{"compound": "PtI2Br", "space_group": "C2/c", "system": "biaxial ε∥ = +1%, (001) plane", "method": "PBEsol", "remark": "doubtful: the gap is so narrow that the bands may be crossed or inverted", "calculated min. direct gap [eV]": 0.197}
{"compound": "Ti2ZrC (titanium zirconium carbide)", "space_group": "P6_3/mmc", "system": "at the lattice parameters of Ti2AlC", "method": "HSE06", "calculated VBM–CBM gap [eV]": 0.00}
{"compound": "C14H4Br6N4", "space_group": "P-1", "method": "r2SCAN+D3(BJ)", "ρ_calc [g/cm³]": 2.779, "average distance from each atom to its closest neighbor [angstrom]": 1.412, "a [angstrom]": 6.161, "unit-cell edge length b [angstrom]": 8.679, "length of lattice vector c [angstrom]": 9.138, "d_avg (Br site to first-shell neighbours) [angstrom]": 1.947}
{"compound": "BAl3N2P2", "space_group": "P3m1", "method": "HSE06", "calculated VBM–CBM gap [eV]": 0.00}
{"compound": "InGaTeS5", "space_group": "P1", "method": "PBEsol", "V/N [Å³/atom]": 26.2}
{"compound": "AuAg2Se2 (gold silver selenide)", "space_group": "C2/m", "method": "PBEsol", "V/N [Å³/atom]": 22.1}
{"compound": "TaW5 intermetallic", "space_group": "C2/m", "method": "r2SCAN", "a [angstrom]": 10.09, "unit-cell edge length b [angstrom]": 3.186, "length of lattice vector c [angstrom]": 6.374, "ρ_calc [g/cm³]": 18.81, "average distance from each atom to its closest neighbor [angstrom]": 2.743, "angle β between the conventional lattice vectors a and c [°]": 108.5}
{"compound": "Sc3Au2Zn2In2 intermetallic", "space_group": "Cm", "method": "r2SCAN+SOC", "N(E) within ~0.2 eV of EF [states/eV per atom]": 0.491}
{"compound": "KBaAs", "space_group": "P-62m", "method": "N12", "formation enthalpy [eV/atom]": -0.53}
{"compound": "Zr2TiCo2Si3 (zirconium titanium cobalt silicide)", "space_group": "Cmc2_1", "system": "biaxial ε∥ = +1%, (001) plane", "method": "HSE06", "V/N [Å³/atom]": 14.8}
{"compound": "Co6CuAu intermetallic", "space_group": "P2/m", "method": "PET-OMat-S (machine-learned potential)", "arithmetic mean of the Voigt and Reuss shear moduli [GPa]": 76.04, "Young's modulus (Voigt–Reuss–Hill average) [GPa]": 199.4, "Poisson's ratio from the Hill-averaged bulk and shear moduli": 0.311, "aggregate compressional wave velocity VP [km s⁻¹]": 5.109, "transverse sound velocity vt of the polycrystalline aggregate [km s⁻¹]": 2.675, "θD from elastic constants [K]": 389.2}
{"compound": "Zr3TaC2N2", "space_group": "R-3m", "method": "mTASK", "N(E) within ~0.2 eV of EF [states/eV per atom]": 0.266}
{"compound": "FePt3Ni12 intermetallic", "space_group": "P4/mmm", "method": "MACE-MPA-0 (machine-learned potential)", "arithmetic mean of the Voigt and Reuss shear moduli [GPa]": 93.71, "Young's modulus (Voigt–Reuss–Hill average) [GPa]": 245.2, "C11 [GPa]": 293.6, "C12 [GPa]": 172.5, "C13 [GPa]": 173.9, "C33 [GPa]": 288.9}
{"compound": "ZrFe6Ge4Si2", "space_group": "P6/mmm", "method": "LDA", "remark": "doubtful: it includes the strain energy of another functional's geometry", "formation enthalpy [eV/atom]": -0.50}
{"compound": "SnS2 (tin sulfide)", "space_group": "R-3m", "system": "biaxial ε∥ = +1.5%, (10-10) plane", "method": "PET-MAD-S 1.6+D3(BJ) (machine-learned potential)", "V/N [Å³/atom]": 23.5}
{"compound": "CaZnCdSO6", "space_group": "R3", "method": "PBEsol", "electron band mass [m_0]": 0.32}
{"compound": "ScBi intermetallic", "space_group": "Pm-3m", "method": "HSE06", "calculated VBM–CBM gap [eV]": 0.00}
{"compound": "BaSrSb2O6", "space_group": "Cm", "method": "r2SCAN", "E_onset (α = 10 μm⁻¹) [eV]": 2.091, "optical reflectivity at a wavelength of 589 nm [%]": 31.65, "refractive index n (λ = 193 nm)": 2.278, "imaginary part of the refractive index at 193 nm": 0.755}
{"compound": "Mo3SSe5", "space_group": "Cm", "system": "biaxial ε∥ = -1.5%, (001) plane", "method": "GFN1-xTB (tight binding)", "electron band mass [m_0]": 0.88}
{"compound": "ScHfP2", "space_group": "P4/mmm", "method": "OFR2", "calculated VBM–CBM gap [eV]": 0.00}
{"compound": "BiGa2FeO6 (bismuth gallium iron oxide)", "space_group": "R3", "method": "MACE-MPA-0 (machine-learned potential)", "remark": "not the ground state", "bulk modulus B0 [GPa]": 142}
{"compound": "GeH2Br2", "space_group": "C2/m", "system": "at the lattice parameters of GeH2Cl2", "method": "rVV10", "electron band mass [m_0]": 0.38}
{"compound": "Rb2NaCoH6 (rubidium sodium cobalt hydride)", "space_group": "P-3m1", "method": "PBEsol+SOC", "remark": "doubtful", "electron band mass [m_0]": 0.51}
{"compound": "Fe5Cd intermetallic", "space_group": "Cmmm", "method": "HISS", "remark": "doubtful: the run may have ended in a false, metastable or unconverged electronic or spin state", "total magnetic moment per atom [μB/atom]": 2.57}